Simulation summary

[MACE-MPA-0 (machine-learned potential)] 3C-SiC in F-43m, #216: energy relative to the P63mc structure = -1.26 meV/atom
[HSE06] FePSe in Immm, #71, keeping the TiPSe lattice: calculated band gap = 0.00 eV
[PET-OMAD-S (machine-learned potential)] In3B5P6As2 in R3m (remark: without LO-TO splitting): top optical phonon = 775 cm-1
[r2SCAN+rVV10] CuSnS3 (copper tin sulfide) in P2_1/m, #11: mean distance from the Sn site to its 4 nearest neighbours = 2.409 Å